Calculations on a neutral vacancy on the Se sublattice (V_Se) (next to 5 Pb and 1 Sn) in Pb5Se7Sn2 in P-1 (28-atom cell, from the pure elements) with HSE (remark: doubtful: it includes the strain energy of another functional's geometry) yield a formation energy of 2.17 eV. With GAM, we obtain for a neutral vacancy on the Ge sublattice (V_Ge) (6-fold site) in Ge2N8SiSn3 in R3m (56-atom cell, from the pure elements) (remark: doubtful: it includes the strain energy of another functional's geometry) a formation energy of 4.41 eV. With HSE, we obtain for neutral H in an interstitial position (H_i) in Nb3Pt2Ti4 in P-3m1 (36-atom cell, from the pure elements) (remark: doubtful: it includes the strain energy of another functional's geometry) a formation energy of -0.46 eV. With MS-B86bl, we obtain for neutral antisite S on the Mo sublattice (S_Mo) (site 1 of 4) in Mo4SSe5Te2 in P1 (24-atom cell, from the pure elements) (remark: doubtful: it includes the strain energy of another functional's geometry) a formation energy of 5.08 eV. With MACE-MPA-0 (machine-learned potential), we obtain for a neutral vacancy on the Ba sublattice (V_Ba) (site 2 of 2) in BaBiO3 in R3 (30-atom cell, from the pure elements) a formation energy of 5.91 eV. With r2SCAN+rVV10, we obtain for neutral H in an interstitial position (H_i) in Br6MnRb4 in R-3c (44-atom cell, from the pure elements) (remark: doubtful: it includes the strain energy of another functional's geometry) a formation energy of 1.45 eV. Calculations on a neutral vacancy on the Ga sublattice (V_Ga) (site 3 of 5) in Ga5N2P2Sb in Cm (30-atom cell, from the pure elements) with r²SCAN yield a formation energy of 3.11 eV. Calculations on neutral antisite Pd on the Sn sublattice (Pd_Sn) (4-fold site) in Ba2Pd4Sn3Sr in P-4m2 (30-atom cell, from the pure elements) with HSE (remark: doubtful: it includes the strain energy of another functional's geometry) yield a formation energy of 0.56 eV. Calculations on a neutral vacancy on the Al sublattice (V_Al) (site 3 of 3) in Al4Ca2Pd3Pt in P-4m2 (30-atom cell, from the pure elements) with HSE (remark: doubtful: it includes the strain energy of another functional's geometry) yield a formation energy of 1.69 eV. With HSE, we obtain for a neutral Y-on-La antisite in La6YS8 in I4/mmm (30-atom cell, from the pure elements) (remark: doubtful: it includes the strain energy of another functional's geometry) a formation energy of 0.45 eV. With GGA-PBEsol, we obtain for neutral antisite As on the In sublattice (As_In) (next to 4 P) in AsGaIn4P4 in I-4m2 (30-atom cell, from the pure elements) a formation energy of 1.89 eV. Calculations on neutral N in an interstitial position (N_i) in RhRu5 in P-6m2 (54-atom cell, Rh-rich) with HSE (remark: doubtful: it includes the strain energy of another functional's geometry) yield a formation energy of 1.99 eV. Calculations on a neutral Mg vacancy in BaMg2Bi2 in I4/mmm (45-atom cell, from the pure elements) with GGA-PBEsol (remark: doubtful) yield a formation energy of 1.15 eV. With r²SCAN, we obtain for neutral antisite Y on the Tl sublattice (Y_Tl) (site 1 of 2) in GaI6Tl2Y in R3 (30-atom cell, from the pure elements) a formation energy of 0.01 eV. With GGA-PBEsol, we obtain for a neutral vacancy on the Ni sublattice (V_Ni) (site 1 of 5) in FeNi14Si in P4/mmm (32-atom cell, from the pure elements) a formation energy of 1.57 eV. With r²SCAN, we obtain for a neutral vacancy on the Pt sublattice (V_Pt) (5-fold site) in CrPt3Si4Y2 in P-4m2 (30-atom cell, from the pure elements) a formation energy of 3.05 eV. Calculations on a neutral vacancy on the Cs sublattice (V_Cs) in Cs2Hg2SnTe4 in P-1 (36-atom cell, from the pure elements) with LDA (remark: doubtful: it includes the strain energy of another functional's geometry) yield a formation energy of 2.71 eV. With PET-MAD-S 1.6 (machine-learned potential), we obtain for a neutral H interstitial in Zr5S2 in P-1 (28-atom cell, S-rich) a formation energy of -0.62 eV. Calculations on a neutral vacancy on the Se sublattice (V_Se) in AuCsSSe2 in C2/c (30-atom cell, from the pure elements) with r²SCAN yield a formation energy of 0.28 eV. With HSE, we obtain for neutral antisite Al on the P sublattice (Al_P) (next to 4 In) in AlAs5In6P2 in Cm (42-atom cell, from the pure elements) (remark: doubtful: the cell isn't fully relaxed) a formation energy of 3.00 eV. Calculations on a neutral vacancy on the In sublattice (V_In) (site 3 of 4) in As5Ga3In4P2 in R3m (42-atom cell, from the pure elements) with PET-OMat-S (machine-learned potential) yield a formation energy of 2.49 eV. Calculations on neutral antisite Fe on the vanadium sublattice (Fe_V) in FeTi2V3 in R-3m (24-atom cell, from the pure elements) with optB88-vdW (remark: doubtful: it includes the strain energy of another functional's geometry) yield a formation energy of -0.64 eV. Calculations on a neutral W vacancy in TiNbW2Al12 in Pmmm (32-atom cell, from the pure elements) with r²SCAN yield a formation energy of 0.86 eV. Calculations on a neutral Sb-on-P antisite in In4PAs2Sb in P-42m (32-atom cell, from the pure elements) with r²SCAN yield a formation energy of 0.23 eV. Calculations on a neutral S vacancy (site 1 of 6) in CdZn7S6Se2 in P1 (32-atom cell, from the pure elements) with AM05 (remark: doubtful: it includes the strain energy of another functional's geometry) yield a formation energy of 3.24 eV. Calculations on a neutral Al vacancy (site 2 of 2) in Ga2Al3As5 in C2 (40-atom cell, from the pure elements) with MACE-MPA-0 (machine-learned potential) yield a formation energy of 2.94 eV. Calculations on a neutral vacancy on the Ta sublattice (V_Ta) in IrSiTa in Pnma (24-atom cell, from the pure elements) with HSE (remark: doubtful: it includes the strain energy of another functional's geometry) yield a formation energy of 3.50 eV. With PET-OMat-S+D3(BJ) (machine-learned potential), we obtain for neutral antisite Ga on the Se sublattice (Ga_Se) (site 1 of 3) in Ga3InSSe3 in R3m (32-atom cell, from the pure elements) a formation energy of 2.89 eV. With GGA-PBEsol, we obtain for neutral interstitial Hf (Hf_i) in HfPdZr2 in P4/mmm (32-atom cell, from the pure elements) a formation energy of 4.05 eV. With r²SCAN, we obtain for a neutral Hf vacancy (site 1 of 2) in TiHf2NbO8 in P1 (36-atom cell, from the pure elements) (remark: doubtful: it includes the strain energy of another functional's geometry) a formation energy of 7.32 eV. Calculations on a neutral Sn-on-Na antisite (site 2 of 2) in Na2CdSnCl6 in R3 (30-atom cell, from the pure elements) with GGA-PBEsol yield a formation energy of 3.59 eV. With HSE, we obtain for a neutral Pt vacancy (site 2 of 4) in Ca2MgPt7P3 in I-4m2 (26-atom cell, from the pure elements) (remark: doubtful: it includes the strain energy of another functional's geometry) a formation energy of 1.97 eV.